DFT results

Task: estimate the PBEsol on r²SCAN+rVV10 geometries result for a free-standing HfO₂ slab (parent phase: tetragonal P42/nmc, orientation: (101), cation layers: 6) (Dy in the cation layer nearest the surface, 2 Dy-for-Hf substitution and 1 missing O per 45 Å² cell, nothing adsorbed, axes of the 3.6 × 3.6 × 5.2 Å cell) (remark: not checked against measurements; the doped film is only metastable).
Answer: solution energy (taking up bixbyite Dy2O3 and giving off monoclinic HfO2) -0.795 eV per Dy and doping-induced shift of the dopant-side vacuum level relative to the far-side vacuum level -0.12 eV

Q: What does PBEsol give for perovskite SrTiO₃ with 1 Ti replaced by Hf in a supercell of 4 formula units ((001) film biaxially strained by -1%, space group P1, axes a_pc ≤ b_pc, single-domain state at 0 K, mechanically clamped) (remark: the same calculation in r2SCAN+rVV10 missed its lab check; functionals give different space groups; for one orientation of the dopants; the cell is polar, so this may be a frozen ferroelectric's response; omits the quantum motion that keeps real SrTiO3 non-polar)?
A: The smallest principal static dielectric constant ε_s,min is 44.9, the intermediate principal static dielectric constant is 375 and the maximum static dielectric eigenvalue ε_max is 424.

Q: What does HSE06 give for a Si atom (bonded to 4 Si at 2.34 to 2.37 Å; 2.6 Å from the defect's centre; 7.5 Å into the Si from the interface) at interstitial H (charge -1; 7.9 Å into the Si from the interface) in a stack of Si(001) with an overlayer of Si₄O₅N₂ (remark: one small model of the interface)?
A: The silicon partial atomic charge (IAO scheme, ground state) is -0.02 e.

Task: estimate the r²SCAN+rVV10 result for free-standing GeO₂ in the rutile structure (P42/mnm, (110) slab, thickness = 4 cation layers) (biaxially strained by +2%, no adsorbates) (remark: not checked against measurements).
Answer: mean Bader charge of the cations in cation layer 1, counted inward from the surface and averaged over the two faces 2.48 e and mean Bader charge of the cations in cation layer 2, counted inward from the surface and averaged over the two faces 2.56 e

Q: What does B2GP-PLYP-D3(BJ)//ωB97X-D3(BJ) give for gaseous Rh(NMe2)2⁻ (singlet, anion of: bis(dimethylamido)rhodium) (remark: a ground state's spin is unsure)?
A: The singlet–triplet electronic energy gap (E_T − E_S) is 0.03 eV.

Task: estimate the r2SCAN result for an O vacancy with added 2 H near the interface of amorphous HfO2 on amorphous In3GaZn2O8 (2.9 Å into the amorphous In3GaZn2O8 from interface 1) (remark: one site in one model; includes a wider rearrangement of the stack; a lower structure may be missing; not checked against measurements).
Answer: E_bind(2 H) referenced to free atoms, positive for binding, q = +2 for both initial and final states 5.09 eV and total energy gain from adding 2 free H atoms, with the Fermi level at the bottom of the conduction band of amorphous In₃GaZn₂O₈ 5.09 eV

Q: What does r2SCAN give for the asymmetric 61.9° grain boundary (1 -5 5)/(-7 -1 1) (Σ17) in L12 Ni3Si (remark: its electronic or magnetic state is unsure)?
A: The excess volume per unit interface area is 0.14 Å, the d_min(Si-Si) is 3.14 Å, the nearest-neighbour Si–Ni spacing (minimum) is 2.24 Å and the d_min(Ni-Ni) is 2.32 Å.

Task: estimate the r2SCAN result for an O atom (bonded to 2 Ga and 1 Zn; 2.80 Å from the defect) at an O vacancy (charge +2; the missing O was bonded to 3 Ga and 1 Zn; nearest metals Ga at 2.1 Å, Ga at 2.3 Å, Ga at 2.8 Å, Zn at 2.9 Å and Ga at 3.1 Å) in amorphous gallium zinc oxide with an atomic Ga:Zn ratio of 5:1 (remark: such values missed their lab check; a learned potential made the glass; includes a lasting rearrangement of the glass).
Answer: C_Q(¹⁷O) 5.37 MHz and electric field gradient asymmetry parameter 0.70

Q: What does HSE06 on r²SCAN geometries give for an O atom (bonded to 1 Ga and 2 Zn; 2.83 Å from the defect) at interstitial H (charge -1; as a hydroxyl; nearest metals Zn at 2.5 Å, Zn at 2.5 Å, Zn at 3.2 Å, Ga at 3.6 Å and In at 3.6 Å) in reduced-density amorphous InGaZnO₄ (ρ = 4.75 g cm⁻³) (remark: such values missed their lab check; a learned potential made the glass; metals trap two of the electrons, and in HSE06 such forms are almost never as stable as charge +1)?
A: The C_Q(¹⁷O) is -4.72 MHz.

Q: What does r²SCAN ΔSCF on r²SCAN+rVV10 geometries give for a surface Al atom (bonded to 6 Ru and 4 Al, and to Cl of the adsorbate; 0.1 Å below the adsorbate-free surface's top heavy atom) beside reacted TaCl5 (split into Cl4Ta (on Al and Ru) and Cl (on Al and Ru)) on clean RuAl(110) (θ = 1.00 nm⁻²) (remark: its lab check passed, but had no case like this; its calibration, in a metal, may not carry over; other products may be lower)?
A: The binding energy of the Al 2p3/2 photoemission line (zero at the Fermi level, calibrated using one measured line) is 72.38 eV.

Task: estimate the r²SCAN+rVV10 result for the reaction O-SiMe2(NMe2)* + NH2 → O-SiMe(NMe2)(CH2)* + NH3 (hydrogen abstraction by a radical; following O-H* + SiMe2(NMe2)2 → O-SiMe2(NMe2)* + HNMe2; the grafted Si is bonded to one O of the surface) on low-cristobalite SiO₂(101) with 4.9 single silanol groups per square nanometre (in-plane supercell area 1.63 nm²) (remark: not checked against measurements).
Answer: ΔE_ads before reaction (negative if bound) -0.22 eV, ΔE_rxn from the separated reactants to the separated products -0.29 eV, energy of the adsorbed products relative to the separated reactants, before desorption -0.42 eV and energy of desorption of the gaseous product 0.14 eV

Task: estimate the r2SCAN result for interstitial hydrogen in amorphous gallium zinc oxide (Ga:Zn = 2:1) (charge: 0, H–Zn bond: 1.68 Å, nearest O to H: 2.55 Å) (remark: a learned potential made the glass).
Answer: Bader atomic charge of H -0.10 e

Q: What does ωB97M-V//ωB97X-D3(BJ) give for gaseous PtCl2(CO) (name: carbonyldichloroplatinum)?
A: The weight of Pt-centered 5d orbitals in the relaxed anion's excess-electron orbital is 40 %, the weight of Cl-centered 3p orbitals in the relaxed anion's excess-electron orbital is 35 %, the weight of Pt-centered 6s orbitals in the relaxed anion's excess-electron orbital is 12 % and the r_rms (added-electron orbital, anion at its optimized geometry) is 2.0 Å.

Q: What does a collision-limit estimate on r²SCAN-D4//PBE0-D3(BJ) give for the gas-phase reaction GaMe2(OSiH3) → GaMe2 + OSiH3 (remark: not checked against measurements)?
A: The upper bound on log10(k∞/s⁻¹) at 200 °C is -32.1, the upper bound on log10(k∞/s⁻¹) at 300 °C is -23.3 and the upper bound on log10(k∞/s⁻¹) at 400 °C is -17.1.

Task: estimate the transition-state theory on rev-vdW-DF2//r²SCAN+rVV10 result for the reaction N-H* + ZnEt2 → N-ZnEt* + C2H6 (first ligand exchange) on β-Si₃N₄(0001) terminated with 6.0 NH₂ and 6.0 NH groups per nm² (in-plane supercell area 1.50 nm²) (remark: r2SCAN+rVV10 missed its lab check on barriers).
Answer: log10(rate/s⁻¹) per free site from the gas at 1 Torr, 100 °C -8.7, log10(rate/s⁻¹) per free site from the gas at 1 Torr, 200 °C -6.8, log10(rate/s⁻¹) per free site from the gas at 1 Torr, 300 °C -5.5, log10(rate/s⁻¹) per free site from the gas at 1 Torr, 400 °C -4.6, log₁₀ of the first-order rate constant for reaction from the adsorbed state, in s⁻¹, at 100 °C -2.6 and log₁₀ of the first-order rate constant for reaction from the adsorbed state, in s⁻¹, at 200 °C 0.6

Q: What does LDA on r²SCAN+rVV10 geometries give for a free-standing (-111) film of 6 cation layers cut from monoclinic (P21/c) Hf0.5Zr0.5O2 (Hf and Zr in alternate planes, bare, doped with 2 La for Hf and 1 O vacancy per 44 Å² cell, dopants in the outermost cation layer) (remark: the same calculation in r2SCAN+rVV10 missed its lab check)?
A: The segregation energy, E(La at site) − E(La at slab centre) is -1.463 eV per La.

Q: What does r²SCAN-D4//ωB97X-D3(BJ) give for the gas-phase ion-pair formation e⁻ + MoH2F2 → MoHF2⁺ + H⁻ + e⁻ (remark: not checked against measurements; a ground state's spin is unsure)?
A: The 0 K thermochemical limit for the reaction is 10.87 eV.

Task: estimate the one-shot HSE06 on r²SCAN+rVV10 orbitals and geometries result for a free-standing (001) film of 6 cation layers cut from tetragonal (P42/nmc) HfO2 (indexed on a 3.6 × 3.6 × 5.2 Å cell, with 1 H2O taken up on each face per 25 Å² cell) (remark: not checked against measurements; the film left that phase as it relaxed, and what it became depends on the search; sensitive to the arrangement of H; the k-mesh can miss a band edge).
Answer: mean ionization potential (IP) of the top and bottom surfaces 7.87 eV, mean electron affinity of the two faces 1.71 eV and computed band gap E_g (counting any surface states) 6.15 eV

Task: estimate the ωB97M-V//ωB97X-D3(BJ) result for the gas-phase dissociation Hf(OMe)4(PH3)⁻ → Hf(OMe)3(PH3) + OCH3⁻ (remark: not checked against measurements; the ion is at best metastable).
Answer: energy of dissociation at 0 K 3.05 eV

Task: estimate the r²SCAN-D4//ωB97X-D3(BJ) result for the gas-phase dissociative ionization e⁻ + AlBr3(OMe2) → AlBr2(OMe2) + Br⁺ + 2 e⁻ (remark: not checked against measurements).
Answer: 0 K thermochemical limit for the reaction 16.27 eV

Q: What does HSE06 give for polar orthorhombic (Pca21) HfO2 with Al on 12.5% of the cation sites, Si on 6.25% of the cation sites and compensating vacancies on 3.12% of the O sites (stress-free, one quasi-random Hf26Al4Si2O62 cell, single domain, axis 1 the long one and 3 along the polarization as counted from fluorite) (remark: not checked against measurements; the polar phase is strongly distorted; uncertain, as one strain is very soft)?
A: The d33 piezoelectric coefficient is -3.0 pm/V, the d31 piezoelectric coefficient is -5.4 pm/V, the d32 piezoelectric coefficient is -0.9 pm/V, the d15 piezoelectric coefficient is -22.5 pm/V and the d24 piezoelectric coefficient is 8.9 pm/V.

Task: estimate the harmonic transition-state theory on optB88-vdW//rev-vdW-DF2 result for CH₃N(CH)CH₃* dissociation to CH₃N(C)CH₃* + H* at the (111) surface of copper (remark: the same calculation in rev-vdW-DF2 missed its lab check on barriers).
Answer: log10 of the forward rate constant in s⁻¹ at 200 °C 6.6, log10 of the forward rate constant in s⁻¹ at 300 °C 7.7, log10 of the forward rate constant in s⁻¹ at 400 °C 8.5 and log10 k_b (s⁻¹ per site, unit coverages) at 300 °C 6.9

Q: What does rev-vdW-DF2 on r²SCAN+rVV10 geometries give for one Cr atom on substrate-free monolayer 1H-MoTe₂ with an isolated O_Te point defect in the top Te sublayer (remark: not checked against measurements; a trap on the path costs more to leave; assumes that the spin changes freely)?
A: The through-layer migration barrier for an atom landing on the upper face, relative to its landing site is 1.10 eV and the permeation barrier through the sheet from the lower side, relative to the adsorption site where the atom lands is 0.68 eV.

Task: estimate the ωB97M-V//ωB97X-D3(BJ) result for the gas-phase DI process e⁻ + Zr(SH)₄ → 2e⁻ + Zr(SH)₃⁺ + SH (remark: not checked against measurements).
Answer: 0 K thermochemical limit for the reaction 10.82 eV

Task: estimate the r²SCAN+rVV10//rev-vdW-DF2 result for the reaction MoO2Cl2(g) + 3/2 HCHO(g) → Mo(s) + 3/2 CO2(g) + 2 HCl(g) + 1/2 H2O(g) (remark: this method missed its lab check, putting depositions too far uphill).
Answer: ΔE_elec of reaction -0.11 eV, Gibbs free energy of reaction at 200 °C and 1 bar partial pressure of each gas -0.93 eV, Gibbs free energy of reaction at 300 °C and 1 bar partial pressure of each gas -1.08 eV and Gibbs free energy of reaction at 400 °C and 1 bar partial pressure of each gas -1.24 eV

Task: estimate the ωB97M-V//ωB97X-D3(BJ) result for the gas-phase dissociation SnH(SiH3)⁺ (rearranged) → SnH⁺ + SiH3 (remark: not checked against measurements).
Answer: energy of dissociation at 0 K 2.12 eV

Q: What does rev-vdW-DF2 give for the reaction IrCl(CO)3(g) + SiH3CH3(g) → IrSi(s) + 3 CO(g) + H2(g) + CH3(g) + HCl(g) (remark: this method missed its lab check, putting depositions too far uphill)?
A: The ΔE_elec of reaction is 2.62 eV, the Gibbs free energy of reaction at 200 °C and 1 bar partial pressure of each gas is -0.17 eV, the Gibbs free energy of reaction at 300 °C and 1 bar partial pressure of each gas is -0.69 eV and the Gibbs free energy of reaction at 400 °C and 1 bar partial pressure of each gas is -1.20 eV.

Q: What does LC-ωPBE-D3(BJ)/SMD//B3LYP-D4 give for Ge-Si bond oxidation in SiGe (modeled as a GeF₃-SiH₃ cluster) by peracetic acid (PAA) in aqueous solution (3 additional explicit water molecules, 1 M etchant, stepwise oxidation) (remark: this method missed its lab check; the change with temperature is unreliable; ωB97M-V's barriers for Ge and SiGe are far above those from measured etch rates)?
A: The base-10 logarithm of the per-bond Eyring rate in s⁻¹ at 80 °C and an etchant concentration of 1 mol L⁻¹ is -0.1.

Q: What does LC-ωPBE-D3(BJ)/SMD//B3LYP-D4 give for the hydrolytic cleavage of Ge–H by liquid water in the Ge(SiH₃)₂F–H cluster representing SiGe (3 additional explicit water molecules, pure water, associative mechanism) (remark: this method missed its lab check; the change with temperature is unreliable; ωB97M-V's barriers for Ge and SiGe are far above those from measured etch rates)?
A: The per-bond log10 TST rate (rate in s⁻¹) in water alone at T = 80 °C is -8.4 and the per-bond log10 TST rate (rate in s⁻¹) in water alone at T = 160 °C is -6.0.

Task: estimate the r²SCAN+rVV10 result for a free-standing (011) slab of monoclinic (P21/c) Hf₀.₅Zr₀.₅O₂ with 16 cation layers (Hf/Zr/Hf/Zr plane sequence, bare faces) (remark: not checked against measurements).
Answer: mean cation Bader charge Q_B in cation layer 7 from the higher-vacuum-level side 2.66 e, mean cation Bader charge Q_B in cation layer 8 from the higher-vacuum-level side 2.66 e, mean cation Bader charge Q_B in cation layer 9 from the higher-vacuum-level side 2.66 e, mean cation Bader charge Q_B in cation layer 10 from the higher-vacuum-level side 2.66 e, mean cation Bader charge Q_B in cation layer 11 from the higher-vacuum-level side 2.66 e and mean cation Bader charge Q_B in cation layer 12 from the higher-vacuum-level side 2.66 e

Task: estimate the PBEsol ΔSCF on r²SCAN+rVV10 geometries result for amorphous Si2N2O with 1.7 NH2, 3.4 OH and 3.4 NH per nm² (remark: its lab check passed, but had no case like this; one small patch, and a learned potential made the glass; the surface is metastable, as it has a lower form).
Answer: Si 2p3/2 binding energy (interior line, about 5 Å deep, referenced to the vacuum level, calibrated to one measured line) 106.46 eV, N 1s binding energy (interior line, about 5 Å deep, referenced to the vacuum level, calibrated to one measured line) 402.29 eV and O 1s binding energy (interior line, about 5 Å deep, referenced to the vacuum level, calibrated to one measured line) 536.35 eV

Q: What does r²SCAN+rVV10 give for m-phase HfO₂ (P21/c) containing lanthanum at 6.25% and tantalum at 6.25% of all cations (in-plane lattice fixed to the polar phase's (001) plane at -2% biaxial strain, most stable orientation of this phase, one Hf₂₈La₂Ta₂O₆₄ special quasirandom structure) (remark: not checked against measurements)?
A: The pseudocubic lattice parameter, shortest axis is 4.957 Å, the middle pseudocubic lattice parameter is 5.150 Å and the pseudocubic long-axis length is 5.377 Å.